Simulation summary

Q: What does PET-OMat-S (machine-learned potential) give for Pt4Co5 in I4/mmm (remark: without LO-TO splitting)?
A: The top zone-centre optical mode is 246 cm^-1.

Task: estimate the r2SCAN+D3(BJ) result for MoLa6O12 in R-3 (remark: without LO-TO splitting).
Answer: top zone-centre optical mode 727 cm^-1

Q: What does rVV10 give for PbSnAs2 in R3m (remark: without LO-TO splitting)?
A: The top zone-centre optical mode is 145 cm^-1.

Q: What does MACE-MPA-0 (machine-learned potential) give for Al4Au3Ru in P4/mmm (remark: without LO-TO splitting)?
A: The top zone-centre optical mode is 290 cm^-1.

Q: What does DFT-LDA give for rock-salt YN in Fm-3m (+1.6% biaxial strain in the (110) plane) (remark: without LO-TO splitting)?
A: The top zone-centre optical mode is 198 cm^-1.

Q: What does MACE-MPA-0 (machine-learned potential) give for FeRe3Hf2 in R-3m (remark: without LO-TO splitting)?
A: The top zone-centre optical mode is 300 cm^-1.

Q: What does DFT (PBEsol) give for Ni4PtCoMn4 in P4/m (remark: not the ground state; without LO-TO splitting)?
A: The top zone-centre optical mode is 288 cm^-1.

Q: What does DFT (PBEsol) give for Mg3PN3 in P6_3/mmc (remark: without LO-TO splitting)?
A: The top zone-centre optical mode is 988 cm^-1.